HSE06//r2SCAN+rVV10 predicts that the removal of one surface atom as H2S(g) on 1L-MoS₂ after adsorption of 1.4 H/nm² (A = 1.40 nm² per surface cell) (remark: not checked against measurements; an upper bound) has an energy cost of removal at the easiest site found, with any ligands abstracted from the surface of -0.40 eV.
HSE06 gives the F_Sb defect in zinc-blende GaSb in F4̄3m, no. 216 (remark: an unsure finite-size correction; spin-orbit coupling matters here, and is left out; a charge may not be stable) a (2+/0) level relative to the valence band maximum of 0.07 eV and a (2+/0) level's depth below the conduction band minimum of 0.81 eV.
a collision-limit estimate on ωB97M(2)//PBE0-D3(BJ) gives the gas-phase reaction SnMe3(NHMe) → SnMe3 + NHMe (remark: not checked against measurements) a common logarithm of an upper bound on the high-pressure-limit rate constant in s⁻¹ at 200 °C of -14.2, a common logarithm of an upper bound on the high-pressure-limit rate constant in s⁻¹ at 300 °C of -8.5 and a common logarithm of an upper bound on the high-pressure-limit rate constant in s⁻¹ at 400 °C of -4.5.
r2SCAN+rVV10 on rescaled rev-vdW-DF2 geometries predicts that subsurface interstitial F under the Al/Ir-terminated IrAl(110) surface (the most weakly bound atom of an adsorbed layer of 9.8 F atoms/nm² (5 per cell), with the others left on the surface, most stable site 2.15 to 4.3 Å deep) (remark: the same calculation in rev-vdW-DF2 missed its lab check on pure metals; the layer reconstructs the surface, and other reconstructions may be lower; a whole plane shifted sideways, so it may depend on the slab's size; metastable, as a structure with a displaced host atom lies over 1 eV lower) has an E_rel with respect to F_ads of 5.32 eV.
r2SCAN+rVV10 gives the reaction GeH2* → GeH* + H* (decomposition of an adsorbed fragment; the group's H moves to a surface Si atom that is two bonds from its site) bridging the two atoms of one dimer (Si and Si) on Si(001)-(2×1), bare except at the reaction site (lateral cell area of 2.36 nm²) (remark: the path was followed in a higher electronic state) a formed H-Si bond length in the final state (FS) of 1.49 Å.
LDA predicts that ZrO₂ in space group Pca2₁ (No. 29) ((011) film with εxx = εyy = +2% in the film plane, monodomain, index 1 for the long axis, index 3 for the polarization direction relative to fluorite) (remark: not checked against measurements) has an e33 of -1.84 C/m2, an e31 of -2.03 C/m2, an e32 of -2.02 C/m2, an e15 of -0.38 C/m2 and an e24 of 0.71 C/m2.
ωB97X-D3(BJ) predicts that gaseous n-C3F7I⁺ (doublet, cation of: heptafluoro-1-iodopropane) has a lowest F Hirshfeld atomic charge of -0.04 e, a max. Hirshfeld charge on one F atom of 0.02 e, a lowest C Hirshfeld atomic charge of 0.10 e, a max. Hirshfeld charge on one C atom of 0.21 e, a Hirshfeld atomic charge of I of 0.65 e and a minimum Hirshfeld spin population on any F atom of 0.00.
ωB97M-V/SMD//B3LYP-D4 with 12 explicit outer waters predicts that complex formation in water (HO₂⁻ + [Sc(H₂O)₇]³⁺ ⇌ [Sc(HO₂)(H₂O)₅]²⁺ + 2 H₂O) (ligand, in any protonation state: peroxide) (remark: this method missed its lab check; the method's mean absolute error on like measurements is 1.8 log units) has a log10 of the complex formation constant at 25 °C of 9.1 and a ΔG° of reaction at 25 °C of -52.0 kJ/mol.
r2SCAN+rVV10 predicts that a w-AlN(0001) capacitor (Al(001) electrodes, shorted, V = 0) (tFE = 8 cation layers, Al (FCC) strained to match the FE, single domain, abrupt metal/FE interfaces) (remark: not checked against measurements) has a minor principal strain imposed on the electrode to fit the film (positive in tension) of -4.7 % and an upper principal value of the electrode's lattice-mismatch strain when fitted to the film (positive if stretched) of -3.7 %.
HSE06 predicts that the Bi_As defect in zinc-blende AlAs (using elemental reference phases for the atomic chemical potentials) (remark: not checked against measurements) has a ΔHf (EF = E_VBM + Eg/2) of 1.70 eV, a defect charge state q (EF at midgap) of 0.00 e and an E_form at the VBM (q = 0) of 1.70 eV.
scalar-relativistic CCSD(T) predicts that a neutral Li atom interacting with a neutral Sc atom in vacuum (lowest electronic state found, head-on collision, vs. center-of-mass energy) (remark: not checked against measurements) has a closest-approach distance at 1000 eV of 0.2514 Å and a closest-approach distance at 3000 eV of 0.1353 Å.
RPBE//rev-vdW-DF2 gives decomposition of chemisorbed SiCl into chlorine and silicon adatoms on Rh(211) pre-covered with 23.4 silicon atoms per nm² (lateral cell area: 1.07 nm²) (remark: the surface itself rearranges; the layer rearranges into a lower form than its reference; an adsorbed state may be short-lived; the layer has a lower arrangement that the search missed; the barrier may be far too high, as the path may not begin at the reactant's lowest pose; counts from the reactant's rearranged layer; the top may be too high, as its layer is in a higher form than the reactant's; only an estimate, as no saddle converged) an intrinsic activation energy of the surface step, from the adsorbed reactant of 0.87 eV.
RPBE on r2SCAN+rVV10 geometries predicts that one V atom on free-standing monolayer 1H-WSe2 with one W vacancy (remark: not checked against measurements; a trap on the path costs more to leave; from below, a trap on the path costs more to leave; leaving the opening costs more) has a penetration barrier from above, relative to the landing site of 0.01 eV and a through-layer migration barrier for an atom landing on the lower face, relative to its landing site of 0.00 eV.
LAK on r2SCAN geometries gives an O atom (bonded to 2 Ga and 2 Zn; 3.81 Å from the defect) at interstitial H (charge -1; as a hydroxyl; nearest metals Ga at 2.4 Å, Zn at 2.5 Å, In at 3.1 Å, Ga at 3.4 Å and Zn at 3.7 Å) in a-InGaZnO (In:Ga:Zn = 1:3:2) (remark: such values missed their lab check; a learned potential made the glass; it may ionize in a larger cell; metals trap two of the electrons, and in HSE06 such forms are almost never as stable as charge +1) a ¹⁷O C_Q of 2.86 MHz.
optB88-vdW//rev-vdW-DF2 gives Ru(cyclo[CCHCHCHCHCH])(chd) adsorbed on Ru(0001) (chd: 1,3-cyclohexadiene) (remark: the same calculation in rev-vdW-DF2 missed its lab check) a formation energy (reference species: Ru(s), CH₄(g), H₂(g)) of 10.21 eV.
PBEsol on rescaled r2SCAN geometries predicts that a free-standing 1.94 nm thick (100) film of RhAl in Pm-3m (13 atomic layers, both faces Al-terminated) (remark: not checked against measurements) has an excess energy with respect to bulk at 0 K with metallic aluminum as the reference for surplus atoms of 0.150 eV atom⁻¹ and a nominal-area surface energy γ (0 K, excess atoms at the chemical potential of bulk Al metal) of 1.77 J/m².
RPBE predicts that CrB-type ZrAl in Cmcm (remark: not checked against measurements) has a SF, summed over both spins of 23.2 Å⁻², a vF (Fermi-surface average) of 4.84 ×10⁵ m/s and a DOS at EF of 0.660 states/(eV atom).
rev-vdW-DF2//r2SCAN+rVV10 predicts that the etch step (*O)3Si(OH) + HF(g) → (*O)3SiF + H2O(g) (HF replacing OH) on silanol-terminated alpha-cristobalite SiO₂ (101) surface, 4.9 OH nm⁻², all single silanols (A = 1.63 nm² per surface cell) (remark: not checked against measurements) has an E_ads before reaction (negative = bound) of -0.63 eV, a ΔEr from isolated reactants to desorbed products of -0.20 eV, an energy of reaction at the most favorable site found, from isolated reactants to desorbed products of -0.30 eV, an energy of the adsorbed product state with respect to the separated reactants of -0.53 eV and an E_des of the gaseous product of 0.32 eV.
rev-vdW-DF2 gives CH₃CC adsorbed on the Al-terminated Al₃Ta(110) surface a d_min(C–Ta), adsorbate C to surface Ta of 2.04 Å, a d_min(C–Al), adsorbate C to surface Al of 2.12 Å, a maximum C–C bond distance in the adsorbate of 1.50 Å and a r(C–H) within the adsorbate of 1.10 Å.
r2SCAN+rVV10 predicts that a free-standing (011) film of 12 cation layers cut from polar orthorhombic (Pca21) Hf0.5Zr0.5O2 (polar axis c, Hf and Zr in alternate planes, bare, faces named by its polarization as cut) (remark: not checked against measurements; the film left that phase as it relaxed, and what it became depends on the search) has a mean cation q_Bader (cation layer 7 from the +P face) of 2.66 e, a mean cation q_Bader (cation layer 8 from the +P face) of 2.66 e, a mean cation q_Bader (cation layer 9 from the +P face) of 2.66 e, a mean cation q_Bader (cation layer 10 from the +P face) of 2.65 e, a mean cation q_Bader (cation layer 11 from the +P face) of 2.64 e and a mean cation q_Bader (cation layer 12 from the +P face) of 2.61 e.
r2SCAN-D4//ωB97X-D3(BJ) gives H atom loss from gaseous GaH₂I to form GaHI (remark: not checked against measurements) an energy required to break the bond at T = 0 K of 3.13 eV.
HISS gives O vacancy in amorphous In–Ga–Zn–O with a cation ratio In:Ga:Zn of 10:1:1 (177-atom cell, configuration 4, Fermi energy at the conduction band edge, ½O₂ reference) (remark: a learned potential made the glass; not checked against measurements; a lower path may be missing) an E_f + Em (lowest formation energy, long-range migration barrier), q = +2 of 3.36 eV.
optB88-vdW//rev-vdW-DF2 gives Al(N(CH3)2)(CH3)2 adsorbed on Mo(321) (remark: the same calculation in rev-vdW-DF2 missed its lab check on binding energies; some starts fell apart, so it may be short-lived) a harmonic ΔG_ads at 200 °C, 10 Pa of -1.48 eV, a harmonic ΔG_ads at 300 °C, 10 Pa of -1.18 eV and a harmonic ΔG_ads at 400 °C, 10 Pa of -0.87 eV.
r2SCAN predicts that the La_Hf-Hᵢ complex in monoclinic HfO₂ (spin state with total moment 1 μB for defect charge -1 and 0 μB for defect charge -2, metastable form of the defect at charge -1) (remark: one charge is never the lowest (negative U); such barriers missed their lab check, and real ones can be far lower) has a ΔEb for electron capture, q = -1 (classical, from potential energy curves along the configuration coordinate) of 0.12 eV and a Marcus barrier for electron capture in charge state -1 of 0.19 eV.